| crystal | symmetry | method | result |
|---|---|---|---|
| Ca$_2$SnMoO$_6$ | P2$_1$/c | DFT (r2SCAN) | Bader volume averaged over Ca sites 11.5 Å³; Bader volume averaged over Sn sites 9.8 Å³; Bader volume averaged over Mo sites 10.5 Å³; Bader volume averaged over O sites 13.1 Å³ |
| CaBi$_2$O$_4$ | Fdd2 | DFT (r2SCAN) | Bader volume averaged over Ca sites 11.9 Å³; Bader volume averaged over Bi sites 19.6 Å³; Bader volume averaged over O sites 16.2 Å³ |
| Ni$_6$Si$_2$P | P-62m | DFT (r2SCAN) | Bader volume averaged over Ni sites 10.6 Å³; Bader volume averaged over Si sites 11.1 Å³; Bader volume averaged over P sites 11.8 Å³ |
| Pd$_{14}$AgSb | P4/mmm | DFT (r2SCAN) | Bader volume averaged over Pd sites 15.3 Å³; Bader volume averaged over Ag sites 14.8 Å³; Bader volume averaged over Sb sites 16.2 Å³ |
| Sr2AgSn3 | Pmm2 | DFT (r2SCAN) | Bader volume averaged over Sr sites 21.8 Å³; Bader volume averaged over Ag sites 30.2 Å³; Bader volume averaged over Sn sites 37.5 Å³ |
| Li$_2$AgP$_2$O$_7$ | C2/c | DFT (r2SCAN) | Bader volume averaged over Li sites 3.2 Å³; Bader volume averaged over Ag sites 18.6 Å³; Bader volume averaged over P sites 2.9 Å³; Bader volume averaged over O sites 17.4 Å³ |
| Yb$_2$SI$_2$ | R-3m | r2SCAN+rVV10 | Bader volume averaged over Yb sites 16.6 Å³; Bader volume averaged over S sites 29.6 Å³; Bader volume averaged over I sites 45.1 Å³ |
| CrH2Br6 | C2/c | r2SCAN+U+rVV10 | Bader volume averaged over Cr sites 10.0 Å³; Bader volume averaged over H sites 5.6 Å³; Bader volume averaged over Br sites 35.8 Å³ |